Simulation summary

crystal & symmetry & case & functional & remark & result \\
\hline
theta-Al2O3 & C2/m & Hf on Al's site next to a vacancy of Al, charge 0, spin 1, on the Al site with 4 O at a mean 1.77 Å and the Al site with 4 O at a mean 1.77 Å, about Cs symmetry, nucleus: Al with 4 O at 1.75 to 1.79 Å, 3.19 Å from the atom with the most spin, mean of 2 alike & HSE & the ground state is unsure & ²⁷Al C$_{Q}$ 5.55 MHz; EFG asymmetry (V$_{xx}$ − V$_{yy}$)/V$_{zz}$ 0.79; net unpaired spin inside the atomic Voronoi polyhedron -0.001 electrons; net p-electron spin within the atom's projector augmented-wave sphere -0.001 electrons \\
initially clean Mo(100) with 5.1 S atoms added per nm² & - & recoil ejection of S from the surface, single trajectory, topmost S bonded to 5 Mo atoms of the slab and given 7.471 eV of kinetic energy along the outward normal, 0.79 nm² supercell, T = 0 K & r2SCAN molecular dynamics & - & PE gain (t = 96.02 fs) 6.73 eV \\
4H-SiC (P63mc) with Mg on 1.56% of the C sites (7.6×10²⁰ cm⁻³) & - & periodic array of neutral dopants, site beside 4 Si (hexagonal), at the undoped r2SCAN lattice, site symmetry m, no spin-orbit coupling & LAK on r2SCAN geometries & not checked against measurements; another form is close in energy, and other methods may prefer it & theoretical average position of the spin-majority impurity-derived gap band with respect to the valence band top 1.50 eV; theoretical onset of the in-gap majority-spin impurity band (VBM set to zero) 1.23 eV; theoretical energy from the top of the valence band to the top of the majority-spin impurity band within the bandgap 1.74 eV; occupancy of the majority-spin in-gap impurity band 100 %; Mg character of the majority-spin in-gap impurity band 6 %; combined contribution of the sites adjacent to the Mg dopant to the spin-majority defect band in the gap 38 % \\
bilayer of GaSe-type In2SeTe (Se-In-In-Te from the bottom) in AbbA CaaC stacking & - & sites labeled bottom to top, uppercase for anions and lowercase for cations & r2SCAN+rVV10 & not checked against measurements & VBM relative to the vacuum level above (at 0.15 of the way from Γ to K) -5.355 eV; fraction of the VBM probability density in layer 1 from the bottom 60 %; fraction of the VBM probability density in layer 2 from the bottom 40 %; vacuum-aligned CBM at the Gamma point (top-side vacuum reference) -4.135 eV; layer-projected weight of the conduction band minimum (CBM) on layer 1 from the bottom 35 %; layer-projected weight of the conduction band minimum (CBM) on layer 2 from the bottom 65 % \\